{"formula": "Cs2Hg3S4", "sg": "Ibam, No. 72", "xc": "r2SCAN+rVV10", "ΔE(VB1–VB2) [eV]": 0.00}
{"formula": "K3GaSb2", "sg": "Ibam, No. 72", "xc": "r2SCAN+rVV10", "ΔE(VB1–VB2) [eV]": 0.00}
{"formula": "Cs2IF", "sg": "P4/nmm, No. 129", "xc": "r2SCAN+rVV10", "ΔE(VB1–VB2) [eV]": 0.00}
{"formula": "CsNbO3", "sg": "P2_1/c, No. 14", "xc": "r2SCAN meta-GGA", "ΔE(VB1–VB2) [eV]": 0.00}
{"formula": "Na3Y2ScTe6", "sg": "C2/m, No. 12", "xc": "r2SCAN+rVV10", "ΔE(VB1–VB2) [eV]": 0.00}
{"formula": "Ba4Ir3TaO12", "sg": "R-3m", "xc": "r2SCAN meta-GGA", "ΔE(VB1–VB2) [eV]": 0.15}
{"formula": "Cs3HoNb2O8", "sg": "P-3m1, No. 164", "xc": "r2SCAN meta-GGA", "ΔE(VB1–VB2) [eV]": 0.00}
{"formula": "Na2ZnRhF7", "sg": "Imma, No. 74", "xc": "r2SCAN meta-GGA", "ΔE(VB1–VB2) [eV]": 0.00}
{"formula": "K2ZnSnO4", "sg": "I-4, No. 82", "xc": "r2SCAN meta-GGA", "ΔE(VB1–VB2) [eV]": 0.42}
{"formula": "NaCaScBr6", "sg": "P-31c, No. 163", "xc": "r2SCAN+rVV10", "ΔE(VB1–VB2) [eV]": 0.05}
{"formula": "KTaB2O6", "sg": "Pmn2_1, No. 31", "xc": "r2SCAN meta-GGA", "ΔE(VB1–VB2) [eV]": 0.00}
{"formula": "BaZrSeS2", "sg": "P4/mmm", "xc": "r2SCAN+rVV10", "ΔE(VB1–VB2) [eV]": 0.01}
{"formula": "Li2PbTiCl8", "sg": "P-1, No. 2", "xc": "r2SCAN+rVV10", "ΔE(VB1–VB2) [eV]": 0.42}
{"formula": "RaPdF6", "sg": "R-3m", "xc": "r2SCAN meta-GGA", "ΔE(VB1–VB2) [eV]": 0.04}
{"formula": "Cu2HgSiSe4", "sg": "I-42m, No. 121", "xc": "r2SCAN meta-GGA", "ΔE(VB1–VB2) [eV]": 0.00}
{"formula": "C5H3Ag2N2O5V", "sg": "P-1, No. 2", "xc": "r2SCAN+rVV10", "ΔE(VB1–VB2) [eV]": 0.02}
{"formula": "Sr4SnS5", "sg": "I4", "xc": "r2SCAN+rVV10", "ΔE(VB1–VB2) [eV]": 1.40}
{"formula": "MgHg(SeO4)2", "sg": "C2/m, No. 12", "xc": "r2SCAN meta-GGA", "ΔE(VB1–VB2) [eV]": 0.11}
{"formula": "LiInP2O7", "sg": "P2_1, No. 4", "xc": "r2SCAN meta-GGA", "ΔE(VB1–VB2) [eV]": 0.00}
{"formula": "C14H11F6N2OP", "sg": "P-1, No. 2", "xc": "r2SCAN+rVV10", "ΔE(VB1–VB2) [eV]": 0.00}
{"formula": "Ba2HgSn", "sg": "Fm-3m", "xc": "r2SCAN meta-GGA", "ΔE(VB1–VB2) [eV]": 0.52}
{"formula": "Ca2Al2Se5", "sg": "P-3m1", "xc": "r2SCAN+rVV10", "ΔE(VB1–VB2) [eV]": 0.00}
{"formula": "KCu2Br2Cl", "sg": "Cmcm", "xc": "r2SCAN+rVV10", "ΔE(VB1–VB2) [eV]": 0.00}
{"formula": "KAlTe2", "sg": "I4/mcm, No. 140", "xc": "r2SCAN+rVV10", "ΔE(VB1–VB2) [eV]": 0.00}
{"formula": "pyrite-type PtP2", "sg": "Pa-3", "xc": "r2SCAN meta-GGA", "ΔE(VB1–VB2) [eV]": 0.51}
{"formula": "NaInSiF6", "sg": "P312, No. 149", "xc": "r2SCAN meta-GGA", "ΔE(VB1–VB2) [eV]": 2.46}
{"formula": "Pr6MoO12", "sg": "R-3, No. 148", "xc": "r2SCAN meta-GGA", "ΔE(VB1–VB2) [eV]": 0.00}
{"formula": "LaY7O12", "sg": "C2/c, No. 15", "xc": "r2SCAN meta-GGA", "ΔE(VB1–VB2) [eV]": 0.00}
{"formula": "PbCeAg2Cl8", "sg": "P2/m, No. 10", "xc": "r2SCAN+rVV10", "ΔE(VB1–VB2) [eV]": 0.04}
{"formula": "K2PmInCl6", "sg": "R3, No. 146", "xc": "r2SCAN+rVV10", "ΔE(VB1–VB2) [eV]": 1.79}
{"formula": "LaCrO4F", "sg": "C2/m, No. 12", "xc": "r2SCAN meta-GGA", "ΔE(VB1–VB2) [eV]": 0.17}
{"formula": "K2PtTe2", "sg": "Immm, No. 71", "xc": "r2SCAN+rVV10", "ΔE(VB1–VB2) [eV]": 0.86}